Computed values

PBEsol (partly with r²SCAN force constants) + T-matrix and Boltzmann transport predicts that a $\mathrm{Cr_{Al}}$ center in zinc-blende AlP (q = +1, S = 2/2, without phonon–carrier scattering, n$_{def}$ = 1×10²⁰ cm⁻³) (remark: the same calculation in r2SCAN missed its lab check on dopants that give free carriers; leaves out scattering by the defect's spin or reorientation) has a phonon thermal conductivity at 300 K with the defect's mass mismatch but unchanged force constants of 65.9 W/m-K.
HSE06//r²SCAN+rVV10 predicts that the reaction HCl(g) → Cl(surface) + 1/2 H2(g) on In$_{0.5}$Ga$_{0.5}$As (110) surface, bare before adsorption, with 5.5 × 10¹⁴ Cl atoms/cm² adsorbed (simulation cell with a 1.46 nm² cross-section parallel to the surface) (remark: r2SCAN+rVV10 missed its lab check on metals; a rebuilt layer, which a real surface needn't reach; the alloy is an ordered stand-in) has a ΔE$_r$ averaged over coverage from 0 to this value of -0.74 eV.
rev-vdW-DF2 predicts that SiH$_2$Cl$_2$* → SiH$_2$Cl* + Cl* on Co/Si-terminated CoSi(100) with 0.6 iPr-dad per nm² (1.56 nm² cell, iPr-dad: 1,4-diisopropyl-1,4-diazabutadiene) (remark: not checked against measurements; an adsorbed state may be short-lived) has a reaction energy with each species adsorbed separately of -0.24 eV.
r²SCAN+rVV10 predicts that CF$_4$ on an initially clean (110) surface of GaAs (adsorbed as the whole molecule, 0.74 per square nanometre) has a minimum non-bonding separation of adsorbate F from surface Ga of 2.83 Å and a largest-magnitude change in C-F bond length on adsorption (signed) of 0.014 Å.
PBEsol on HSE06 geometries gives C on Al's site next to Ca on Al's site in alpha-Al2O3 (R-3c) (charge -3, spin 1/2, about C1 symmetry, nucleus: O with 3 Al at 1.75 to 1.83 Å, 2.4 Å from the atom with the most spin) an isotropic hyperfine interaction with the oxygen-17 nucleus of -53.2 MHz, a ¹⁷O anisotropic hfi parameter (A∥ − a)/2 of -11.4 MHz, a C$_Q$(¹⁷O) of 3.05 MHz and a net unpaired spin inside the atomic Voronoi polyhedron of 0.073 electrons.
HSE06 predicts that freestanding 1T-HfS$_2$ monolayer with one Sn adatom (remark: depends on the cell's size; not checked against measurements) has a binding energy of the free neutral atom to the sheet (positive if bound) of 1.44 eV.
LAK on r²SCAN geometries gives a Ga atom (with a share of the trapped electrons; neighbours O at 1.88, 1.94 and 1.96 Å; nearest metal Ga at 2.59 Å; 1.41 Å from the defect) at an O vacancy (charge 0; the missing O was bonded to 3 Ga and 1 Zn; nearest metals Ga at 1.4 Å, Ga at 1.8 Å, Ga at 2.4 Å, Zn at 2.5 Å and Ga at 3.7 Å) in amorphous oxide with a metal composition of In:Ga:Zn = 1:4:1 (remark: such values missed their lab check; a learned potential made the glass) a ⁷¹Ga quadrupole coupling C_Q (eQV_zz/h) of 24.8 MHz and a quadrupolar asymmetry parameter η$_Q$ of 0.76.
PBEsol predicts that the band of the Si-H stretch of SiH bonded to three Si (one mode per cell) beside the reacting site before the step SbH3(g) → SbH2* + H* (at two bonded surface atoms (bare Si and bare Si)) on otherwise H-covered Si(110) (1.3 nm² cell) (remark: not checked against measurements) has an IR intensity per cell with the field normal to the surface of 6.1 km/mol.